Computed values

[HSE06] Li2PbCeCl8 (No. 2): calculated bandgap = 2.18 eV
[r2SCAN+rVV10] C28H18Eu2N4O16S2 (No. 2): Pugh's ductility index (B/G) = 2.33, P-wave velocity VP = 4.27 km s⁻¹, shear-wave speed cs = 2.23 km s⁻¹, average acoustic velocity = 2.50 km s⁻¹, Debye temp. = 345 K, minimum lattice thermal conductivity = 1.0 W/(m K)
[r²SCAN] NaBa3IrO6 (No. 167): abs(m_spin) on Ir (SOC) = 0.73 μ_B
[r2SCAN+rVV10] Rb2NaEuCl6 (Fm-3m): nearest-neighbour bond length d(Eu–Cl) = 2.65 angstrom, nearest-neighbour bond length d(Na–Cl) = 2.66 angstrom, nearest-neighbour bond length d(Rb–Cl) = 3.76 angstrom